DFT results

With rVV10, we obtain for orthorhombic WMo2 (space group Fmmm) (remark: doubtful: it includes the strain energy of another functional's geometry) a ΔE_f of 0.0 eV per atom.
Calculations on tetragonal CsSc2CAs (space group P4mm) with GGA-PBE (remark: doubtful) yield a harmonic average of the effective mass of holes over crystal directions of 0.995 m_e.
Calculations on tetragonal MnFeNi (space group I4mm) with GGA-PBE (remark: not the ground state; doubtful: the run may have ended in a false, metastable or unconverged electronic or spin state) yield a density of electronic states g(E) within roughly 0.4 eV on either side of the Fermi level of 1.395 states/eV per atom, a spin polarization near the Fermi level of 29.34 % and a maximum spin magnetic moment on a single atom of 2.356 Bohr magnetons.
With MS2, we obtain for Ba2CuO2Br (space group R-3m) an electron band mass of 0.87 m_e.